rVV10 run on CoTe [No. 129], Co-site Ga (Ga(Co)), 1 in 16 finished: density of states within about 0.4 eV of the Fermi level = 1.050 states/eV per atom
r²SCAN run on MgNiSi [No. 129] finished: density of states within about 0.4 eV of the Fermi level = 0.497 states/eV per atom